Simulation summary

Crystal & Space group & Case & measured & Theory & Remark & Result \\
\hline
Hf2TiO6 & P-3m1 & at 15 GPa & - & PBE0 & - & calculated minimum vertical band gap 4.562 eV \\
B3 OZn & - & - & OZn (hexagonal, P63mc): bulk modulus = 143 GPa (293 K, polycrystal average from single-crystal data) & Tersoff (force field) & - & incompressibility 146 GPa \\
orthorhombic BiGe2Sb3Se8 & C222 & - & - & LAK & doubtful: it includes the strain energy of another functional's geometry & E_form -0.05 eV per atom \\
cubic Sn3Y & Fm-3m & under an applied pressure of 3 GPa & - & DFT-PBEsol & without LO-TO splitting & ω_max(Γ) 120 cm⁻¹ \\
hexagonal ordered Zr0.5Ti0.5N & P-6m2 & - & - & DFT-PBEsol & - & volume 10.6 Å^3/atom \\
rutile ZnF2 & P42/mnm & - & band gap = 7.0 eV & GW (G₀W₀@PBE) & - & calculated minimum vertical band gap 6.722 eV \\
tetragonal GeS2SiZr2 & P-4m2 & (001)-plane biaxial strain: +1.6% & - & LAK & - & strain-induced change in total energy 7.214 meV per atom; mean in-plane stress (negative in compression) 4.020 GPa \\
cubic PbTiO3 & Pm-3m & started as Pmmm & PbTiO3 (tetragonal perovskite, P4mm): bulk modulus = 85.7 GPa (X-ray diffraction) & PBE+U & - & incompressibility 170 GPa \\
rhombohedral BiGeSbTe4 & R3m & - & - & rev-vdW-DF2 & - & volume 31.9 Å^3/atom \\
Li3Al2As2 & C2/m & - & - & DFT-PBE & - & calculated band gap 0.00 eV \\
tetragonal C2Hf2NTi & I4mm & - & - & LAK & doubtful: it includes the strain energy of another functional's geometry & E_form -1.31 eV per atom \\
L10 FeNi & - & shear strain of +1.8% between the [110] and [001] directions & - & CHGNet 0.3.0 (machine-learned potential) & without LO-TO splitting & ω_max(Γ) 164 cm⁻¹ \\
cubic AcH2 & Fm-3m & -2.25% [111] uniaxial strain, lateral dimensions fixed & - & r2SCAN+rVV10 & - & calculated band gap 0.00 eV \\
trigonal ordered MnS0.5Se0.5 & P3m1 & - & - & TPSS & not the ground state & total magnetic moment per atom 2.49 μB per atom \\
orthorhombic NbO4V & Cmmm & uniaxial strain ε = -2% along [100] & - & DFT-PBEsol & - & total magnetic moment per atom 0.31 μB per atom \\
tetragonal ordered Mg0.5Zn0.5Te & P-4m2 & - & - & GW (G₀W₀@PBE) & - & calculated band gap 2.34 eV \\